Calculated properties

scalar-relativistic LDA gives an isolated pair of neutral N and Ti atoms (lowest electronic state found, head-on collision, by centre-of-mass energy) (remark: not checked against measurements) a distance of closest approach r0 at E = 1 eV of 1.146 Å, a distance of closest approach r0 at E = 3 eV of 1.113 Å, a distance of closest approach r0 at E = 10 eV of 1.029 Å, a distance of closest approach r0 at E = 30 eV of 0.897 Å, a distance of closest approach r0 at E = 100 eV of 0.717 Å and a distance of closest approach r0 at E = 300 eV of 0.540 Å.

scalar-relativistic r²SCAN gives an isolated neutral Te–Cs atom pair (energies in the center-of-mass system, collision at zero impact parameter, lowest state found) (remark: not checked against measurements) a distance of closest approach r0 at E = 1 eV of 2.355 Å, a distance of closest approach r0 at E = 3 eV of 2.224 Å, a distance of closest approach r0 at E = 10 eV of 1.975 Å, a distance of closest approach r0 at E = 30 eV of 1.678 Å, a distance of closest approach r0 at E = 100 eV of 1.330 Å and a distance of closest approach r0 at E = 300 eV of 1.030 Å.

scalar-relativistic r²SCAN predicts that an isolated neutral Ag–Te atom pair (energies in the center-of-mass system, collision at zero impact parameter, lowest state found) (remark: not checked against measurements) has a distance of closest approach r0 at E = 1000 eV of 0.723 Å and a distance of closest approach r0 at E = 3000 eV of 0.523 Å.

scalar-relativistic LDA gives an isolated neutral Ca–In atom pair (energies in the center-of-mass system, collision at zero impact parameter, lowest state found) (remark: not checked against measurements) a distance of closest approach r0 at E = 1000 eV of 0.598 Å and a distance of closest approach r0 at E = 3000 eV of 0.4074 Å.

scalar-relativistic r²SCAN predicts that an isolated Te⁰–Te⁰ atom pair (energies in the center-of-mass system, collision at zero impact parameter, lowest state found) (remark: not checked against measurements) has a distance of closest approach r0 at E = 1000 eV of 0.744 Å and a distance of closest approach r0 at E = 3000 eV of 0.534 Å.

scalar-relativistic LDA predicts that an isolated neutral Te–Ba atom pair (energies in the center-of-mass system, collision at zero impact parameter, lowest state found) (remark: not checked against measurements) has a distance of closest approach r0 at E = 1000 eV of 0.746 Å and a distance of closest approach r0 at E = 3000 eV of 0.536 Å.

scalar-relativistic ωB97M-V gives an isolated neutral F–Ta atom pair (energies in the center-of-mass system, collision at zero impact parameter, lowest state found) (remark: not checked against measurements) a distance of closest approach r0 at E = 300 eV of 0.692 Å, a distance of closest approach r0 at E = 1000 eV of 0.4923 Å and a distance of closest approach r0 at E = 3000 eV of 0.3367 Å.

scalar-relativistic LDA predicts that an isolated neutral Te–Hf atom pair (energies in the center-of-mass system, collision at zero impact parameter, lowest state found) (remark: not checked against measurements) has a distance of closest approach r0 at E = 300 eV of 0.987 Å, a distance of closest approach r0 at E = 1000 eV of 0.739 Å and a distance of closest approach r0 at E = 3000 eV of 0.545 Å.